formula, space group, system, theory, remark, result
LaCuIn3, "I4mm, #107", -, GGA-PBEsol, -, bulk modulus 72 GPa
BaLa2O4, "Cmcm, #63", -, SCAN+rVV10, doubtful: it includes the strain energy of another functional's geometry, formation energy -3.54 eV/atom
RbVOBr4, "C2, #5", -, B1WC, -, calculated band gap 1.85 eV
ScBrI2, "Cm, #8", -, RS-DDH, -, calculated band gap 4.65 eV
Zr3S2SeTe3, "Cm, #8", at 6 GPa, r2SCAN+D3(BJ), -, lattice constant a 12.57 Å; lattice constant b 3.663 Å; lattice constant c 10.79 Å; density 6.144 g/cm³; mean distance to the nearest neighbour 2.652 Å; mean distance from the Zr site to its 6 nearest neighbours 2.726 Å
Pb2VO4, I4/mmm, -, r²SCAN, -, volume 13.5 Å³/atom
δ-AuSn, -, "+1% uniaxial strain along [11-20], other dimensions held", DFT-LDA, -, density of states within about 0.2 eV of the Fermi level 0.330 states/eV per atom; mean Fermi velocity 11.37 10⁵ m/s
MgAsPN4, "Cc, #9", -, SCAN, doubtful: it includes the strain energy of another functional's geometry, formation energy -0.40 eV/atom
TiRhAl6, "P4/mmm, #123", -, PET-OMAD-S (machine-learned potential), -, formation energy -0.40 eV/atom
BiSb3S4TeSe, Cm, -, HSE06+D3(BJ), -, mean electron effective mass 0.66 m_e
Cd3Sn3S2Se4, "P-3m1, #164", on the lattice of Pb3Sn3S2Se4, r²SCAN, -, mean distance to the nearest neighbour 2.999 Å; mean distance from the Cd site to its 6 nearest neighbours 2.936 Å
Sr2PdCu, "R3m, #160", -2% biaxial strain in the (11-20) plane, CHGNet 0.3.0 (machine-learned potential), -, "energy relative to the unstrained cell 2.268 meV/atom; mean in-plane stress, positive in tension -0.578 GPa"
TiWPtCu, "Pmmm, #47", -, GGA-PBEsol, -, phonon-limited resistivity at 300 K 16.8 μΩ cm
CsPbTlCl6, P312, -, r²SCAN, -, lattice constant a 7.256 Å; lattice constant c 7.522 Å; density 3.665 g/cm³; mean distance to the nearest neighbour 2.748 Å; shortest distance from Pb to its first shell of neighbours 2.901 Å; longest distance from Pb to its first shell of neighbours 2.901 Å
Hg3STe2, "Cmc21, #36", -, PET-MAD-S 1.6 (machine-learned potential), -, elastic Debye temperature 139.8 K
CuGe2Sb2As, "Cm, #8", -, GGA-PBEsol, -, density of states within about 0.4 eV of the Fermi level 0.151 states/eV per atom; highest zone-centre vibration of the computed cell 263.4 cm⁻¹; energy of mixing from CuGe2As3 and CuGe2Sb3 in the Imm2 structure -5.790 meV/atom